Simulation summary

[HISS] L21 MnPd2In (remark: without LO-TO splitting): top optical phonon = 186 cm-1